Calculated properties

compound & case & functional & distance between the bismuth solute and its closest molybdenum neighbor [angstrom] & Bader charge of solute Bi [e] & bismuth solute atomic volume from Voronoi analysis [Å^3] \\
\hline
Bi at the Σ5 (001) twist grain boundary in bcc Mo & ground-state solute position, one solute per 0.99 nm² of boundary & r2SCAN & 2.78 & -0.30 & 18.8 \\